We ran DFT (r2SCAN) on a (10-13)-oriented Co2NbAl surface (P63/mmc, no. 194) and found that its E_vac − EF is 4.30 eV.
We ran DFT (r2SCAN) on a (021)-oriented Nb5Ge3B surface (Pnma, no. 62) and found that its E_vac − EF is 4.25 eV.
We ran r2SCAN+rVV10 on a (02-21)-oriented GeTe3 surface (P-3m1, no. 164) and found that its E_vac − EF is 5.06 eV.
We ran DFT (r2SCAN) on a (010)-oriented RbW2O6 surface (Cmmm, no. 65) and found that its E_vac − EF is 0.93 eV.
When a (013)-oriented NbCoP surface (Pnma, no. 62) is calculated with DFT (r2SCAN), the E_vac − EF is 4.20 eV.
We ran DFT (LDA) on a (001)-oriented HfPt5Sn surface (P4/mmm, no. 123) and found that its E_vac − EF is 5.03 eV.
We ran DFT (r2SCAN) on a (10-10)-oriented La2Th3Ge3C surface (P63/mcm, no. 193) and found that its E_vac − EF is 3.79 eV.
We ran r2SCAN+U+rVV10 on a (201)-oriented Cu5O4Cl surface (P21/m, no. 11) and found that its E_vac − EF is 6.10 eV.
We ran DFT-PBEsol on a (100)-oriented B20 iron monosilicide surface (non-spin-polarized) and found that its E_vac − EF is 4.64 eV.
When a (171)-oriented YPd4HgCd surface (Cmmm, no. 65) is calculated with DFT (LDA), the E_vac − EF is 4.58 eV.
We ran DFT (r2SCAN) on the (100) surface of TmP (Fm-3m) and found that its E_vac − EF is 4.16 eV.
When a (010)-oriented MgRhSn2 surface (Cmcm, no. 63) is calculated with DFT (r2SCAN), the E_vac − EF is 3.69 eV.
We ran DFT (r2SCAN) on the (101) surface of Sc2FeRu2Al (Cmcm) and found that its E_vac − EF is 3.83 eV.
When a (10-10)-oriented Hf2GaN surface (P63/mmc, no. 194) is calculated with DFT (r2SCAN), the E_vac − EF is 3.69 eV.
When the (110) surface of BaCuSi (C2/m) is calculated with DFT (r2SCAN), the E_vac − EF is 2.26 eV.
When a (101)-oriented tricobalt boride surface (I4/mcm, no. 140) is calculated with DFT (r2SCAN), the E_vac − EF is 4.44 eV.
We ran r2SCAN+rVV10 on a (01-12)-oriented In5Te surface (P-3m1, no. 164) and found that its E_vac − EF is 4.07 eV.
When the (100) surface of Rh2Ir2Si3As (P21/c) is calculated with DFT (r2SCAN), the E_vac − EF is 5.05 eV.
When the (021) surface of MnTaN2 (Cmcm) is calculated with r2SCAN+rVV10, the E_vac − EF is 3.99 eV.
We ran DFT (r2SCAN) on the (110) surface of MnAs2 (Pnnm) and found that its E_vac − EF is 4.71 eV.
When a (11-22)-oriented HfTi2Mo3C6 surface (P6322, no. 182) is calculated with DFT (r2SCAN), the E_vac − EF is 4.61 eV.
When a (103)-oriented SmRh2Si2 surface (I4/mmm, no. 139) is calculated with DFT (r2SCAN), the E_vac − EF is 4.06 eV.
We ran r2SCAN+rVV10 on a (201)-oriented MgRhSb surface (Pnma, no. 62) and found that its E_vac − EF is 4.00 eV.
When a (021)-oriented TaFeSi2 surface (Pbam, no. 55) is calculated with DFT (r2SCAN), the E_vac − EF is 4.66 eV.
We ran DFT (r2SCAN) on the (103) surface of SrRh2Ge2 (I4/mmm) and found that its E_vac − EF is 3.77 eV.
When a (110)-oriented Zr3Ru2OsB3 surface (P2/m, no. 10) is calculated with DFT (r2SCAN), the E_vac − EF is 3.43 eV.
We ran DFT (r2SCAN) on a (11-20)-oriented Ni3Ga3Ge2 surface (R3m, no. 160) (non-spin-polarized) and found that its E_vac − EF is 4.75 eV.
We ran DFT (r2SCAN) on the (30-1) surface of Ti3TaOs5Ge (P21/m) and found that its E_vac − EF is 4.69 eV.
We ran DFT (r2SCAN) on a (001)-oriented K2BaAu4 surface (Immm, no. 71) and found that its E_vac − EF is 1.66 eV.
We ran r2SCAN+rVV10 on a (10-14)-oriented Pd2CuAg surface (R-3m, no. 166) and found that its E_vac − EF is 4.96 eV.
When the (001) surface of TaW2Au (P4/nmm) is calculated with DFT (r2SCAN), the E_vac − EF is 5.00 eV.
We ran DFT-PBEsol on a (111)-oriented Ta3W5Mo4 surface (C2/m, no. 12) and found that its E_vac − EF is 4.40 eV.